{"compound": "Ni(PF3) surface species on a NiAl(100) slab with aluminum termination", "method": "r2SCAN+rVV10//rev-vdW-DF2", "remark": "the same calculation in rev-vdW-DF2 missed its lab check", "formation energy taking Ni(s), HF(g), PH3(g) and H2(g) as the reference states [eV]": -3.58}
{"compound": "Cu(vtms) adsorbed on Al/Cu-terminated η2-CuAl(001) (axes b < c < a)", "system": "vtms: vinyltrimethylsilane, SiC5H12", "method": "optB88-vdW//rev-vdW-DF2", "remark": "the same calculation in rev-vdW-DF2 missed its lab check", "formation energy taking Cu(s), CH4(g), SiH4(g) and H2(g) as the reference states [eV]": 2.02}
{"compound": "N on O's site in amorphous Ga-Zn oxide (Ga:Zn = 5:1)", "system": "at an O site originally bonded to Ga at 1.84 Å, Ga at 1.86 Å, Ga at 2.01 Å, Fermi level at the conduction band minimum, against ½N2 and ½O2", "method": "HISS", "remark": "a learned potential made the glass; not checked against measurements, and a related check on crystals missed; a single hole may be bound too weakly; one site in one model; may include the glass's own relaxation", "formation energy in charge state 0 [eV]": 4.51}
{"compound": "atomic H adsorbed on Ru(10-15) precovered with 1.8 dmpd per nm²", "system": "1.69 nm² cell, dmpd: 2,4-dimethylpentadienyl", "method": "r2SCAN+rVV10//rev-vdW-DF2", "remark": "the same calculation in rev-vdW-DF2 missed its lab check on clean surfaces", "reaction energy of formation from gaseous H2 [eV]": -0.78}
{"compound": "substitutional zinc (Zn_Al) near the interface in an amorphous Al2O3-on-InGaZnO4 stack, both layers amorphous", "system": "0.4 Å into the amorphous Al2O3 from interface 2, at a site bonded to 4 O, Fermi level at the VBM of amorphous InGaZnO4, against hcp Zn and fcc Al", "method": "HISS", "remark": "one site in one model; not converged with the cell's size; a hybrid's energy for a metal is a doubtful reference; not checked against measurements", "defect formation energy in charge state 0 [eV]": 6.42}
{"compound": "SiHCl2 adsorbed on Si-terminated Mo3Si(110) precovered with 3.7 N(CH3)2 per nm²", "system": "1.35 nm² cell", "method": "RPBE//rev-vdW-DF2", "remark": "the same calculation in rev-vdW-DF2 missed its lab check on clean surfaces; the search may have missed a lower arrangement of the layer", "formation energy (gas-phase references: HCl, SiH4, H2) [eV]": -1.16, "shift in adsorption energy vs. the clean surface (positive if weaker) [eV]": 0.86}
{"compound": "atomic Si adsorbed on Si-terminated C54-TiSi2(111) precovered with 8.8 Si per nm²", "system": "1.82 nm² cell", "method": "RPBE//rev-vdW-DF2", "remark": "the same calculation in rev-vdW-DF2 missed its lab check on clean surfaces; the search may have missed a lower arrangement of the layer", "ΔE_form (ref. SiH4(g) and H2(g)) [eV]": 0.05}
{"compound": "single H atom on NiSi(111) (Ni/Si termination) with 7.8 preadsorbed Ni per nm²", "system": "in-plane cell area 1.16 nm²", "method": "RPBE//rev-vdW-DF2", "remark": "the same calculation in rev-vdW-DF2 missed its lab check on clean surfaces", "reaction energy of formation from gaseous H2 [eV]": -0.51, "shift in adsorption energy vs. the clean surface (positive if weaker) [eV]": 0.02}